Simulation summary

HSE06 run on Zn26SnTe27 (#156) finished: computed electronic band gap = 2.01 eV